Computed values

WNbSi3C5 (P3m1, #156); PET-OMat-S (machine-learned potential); minimum optical phonon frequency ω_min at the Γ point (imaginary modes negative) 65.33 cm^-1
MgTiCdGa (Pmmm); LAK; reflectance at 589 nm 48.07 %; refractive index at 589 nm 3.289; extinction coefficient k at 589 nm 2.634; refractive index at 193 nm 0.776; extinction coefficient k at 193 nm 2.604
Ta7Mo (R-3m, #166), uniaxial strain ∥ [1-100]: +1.2%; PET-OMat-S (machine-learned potential); strain energy 0.813 meV atom⁻¹; axial stress under uniaxial loading (tensile positive) 1.198 GPa
VCuCd2 (P4/mmm); TM; volume per atom 16.6 A^3/atom